compound, symmetry, method, remark, heat of formation [eV per atom], measured
Cs2PdTe2, Immm, r2SCAN, doubtful: it includes the strain energy of another functional's geometry, -1.0, -
AuSbSn, P3m1, r2SCAN, -, -0.1, -
Ga4Al3InAs6P2, Cm, PET-OMAD-S (machine-learned potential), -, -0.3, -
CN₃TiW₃, P3m1, PBEsol, -, -0.5, -
anatase O₂Ti, I4₁/amd, RPA@r2SCAN, -, -3.2, "formation enthalpy = -224.6 kcal/mol (anatase, 298 K)"
HfPt₂S₂Se₄, P3m1, RPA@r2SCAN, -, -0.8, -
HfN₂S₂Y₂, I4/mmm, MACE-MPA-0 (machine-learned potential), -, -1.8, -
C₁₁H₁₇NO₃, P1, LDA, doubtful: it includes the strain energy of another functional's geometry, -0.3, -